crystal	space group	case	method	remark	substitution energy E$_{sub}$ [eV]
SiO2	P6322	Sn substituting for Si, 1 in 12	r2SCAN meta-GGA	doubtful: it includes the strain energy of another functional's geometry	5.04
trigonal C1 Ge2 Si3	P3m1	Ga replacing Si (next to 1 C), substituted fraction x = 1/12	DFT (PBEsol)	-	0.42
RuO2	P42/mnm	Ga substituting for Ru, 1 in 8	DFT (PBE)	doubtful: it includes the strain energy of another functional's geometry	-1.04
NbW3Te8	Pm	Sn substituting for Nb, 1 in 4	PBE+D3(BJ)	-	2.81
orthorhombic ordered Sn$_{0.75}$Ge$_{0.25}$O$_{2}$	Immm	Bi replacing Sn (site 2 of 2), substituted fraction x = 1/6	r2SCAN+D3(BJ)	doubtful: it includes the strain energy of another functional's geometry	3.57
orthorhombic ordered Si$_{0.5}$Ge$_{0.5}$	Pmma	Ga replacing Ge (next to 2 Ge and 2 Si), substituted fraction x = 1/16	DFT (PBEsol)	doubtful: it includes the strain energy of another functional's geometry	0.42
orthorhombic O4 Ti1 V1	Cmmm	Cr replacing vanadium, substituted fraction x = 1/4	DFT (PBEsol)	-	1.21
cubic perovskite KZnF$_{3}$	Pm$\bar{3}$m	Ag replacing Zn, substituted fraction x = 1/8	vdW-DF-cx	doubtful: it includes the strain energy of another functional's geometry	4.74
cubic ordered Ta$_{0.75}$Nb$_{0.25}$	Fm$\bar{3}$m	W replacing Ta (next to 4 Nb and 4 Ta), substituted fraction x = 1/24	optB88-vdW	doubtful: it includes the strain energy of another functional's geometry	-0.13
trigonal Al3 Cu1 Ni1	P3m1	Ge replacing Al (next to 6 Al, 2 Cu and 3 Ni), substituted fraction x = 1/18	PET-OMAD-S (machine-learned potential)	-	0.62
trigonal ordered Ta$_{1.5}$Nb$_{1.5}$CB$_{2}$	P$\bar{3}$m1	P replacing C, substituted fraction x = 1/6	SevenNet-l3i5 (machine-learned potential)	-	-0.13
cubic Co4 Nb1 Ti1	F$\bar{4}$3m	Au replacing Co, substituted fraction x = 1/16	MACE-MPA-0 (machine-learned potential)	-	0.90
trigonal C1 Hf1 N1 Nb1	P3m1	O replacing N, substituted fraction x = 1/9	DFT (PBEsol)	-	-1.51
monoclinic Ge1 N4 Si1 Sn1	P2$_{1}$/m	Sb replacing Sn, substituted fraction x = 1/4	DFT (PBE)	-	1.92
cubic Br3 Ga1 In3	Pm$\bar{3}$m	Sn replacing Ga, substituted fraction x = 1/4	DFT (PBE)	-	-0.51
trigonal As2 Ga2 In1 P1	P3m1	Cd replacing In, substituted fraction x = 1/4	rSCAN	doubtful: it includes the strain energy of another functional's geometry	0.76